Calculated properties

| crystal | symmetry | functional | result |
|---|---|---|---|
| double hexagonal close-packed Ce | P6$_{3}$/mmc, #194 | r2SCAN | elastic constant C$_{11}$ 76.6 GPa; elastic constant C$_{12}$ 17.8 GPa; elastic constant C$_{13}$ 8.5 GPa; elastic constant C$_{33}$ 111 GPa; elastic constant C$_{44}$ 20.5 GPa |
| Cs$_{2}$RbPaSe$_{4}$ | P2/m, #10 | r2SCAN+rVV10 | elastic constant C$_{11}$ 40.8 GPa; elastic constant C$_{12}$ 14.0 GPa; elastic constant C$_{13}$ 16.1 GPa; elastic constant C$_{22}$ 53.7 GPa; elastic constant C$_{23}$ 19.1 GPa; elastic constant C$_{33}$ 50.3 GPa |
| Cr3Al2B2 | Cmmm | r2SCAN | elastic constant C$_{11}$ 360 GPa; elastic constant C$_{12}$ 102 GPa; elastic constant C$_{13}$ 66.7 GPa; elastic constant C$_{22}$ 236 GPa; elastic constant C$_{23}$ 100 GPa; elastic constant C$_{33}$ 311 GPa |
| Hf$_{4}$S | P2/c, #13 | r2SCAN | elastic constant C$_{46}$ 26.2 GPa |
| ordered BaGa$_{1.5}$Al$_{0.5}$ | Fmmm, #69 | r2SCAN | elastic constant C$_{11}$ 86.4 GPa; elastic constant C$_{12}$ 16.1 GPa; elastic constant C$_{13}$ 29.5 GPa; elastic constant C$_{22}$ 72.6 GPa; elastic constant C$_{23}$ 16.1 GPa; elastic constant C$_{33}$ 86.4 GPa |
| ScPtP | Pnma, #62 | r2SCAN | elastic constant C$_{44}$ 84.2 GPa; elastic constant C$_{55}$ 80.8 GPa; elastic constant C$_{66}$ 75.9 GPa |
| AuV$_{2}$S$_{4}$ | Imm2, #44 | r2SCAN | elastic constant C$_{44}$ 8.5 GPa; elastic constant C$_{55}$ 50.9 GPa; elastic constant C$_{66}$ 12.4 GPa |
| TiTa$_{2}$S$_{4}$ | C2/m, #12 | r2SCAN | elastic constant C$_{44}$ 78.8 GPa; elastic constant C$_{55}$ 70.6 GPa; elastic constant C$_{66}$ 57.9 GPa; elastic constant C$_{15}$ -17.0 GPa; elastic constant C$_{25}$ 23.7 GPa; elastic constant C$_{35}$ 3.1 GPa |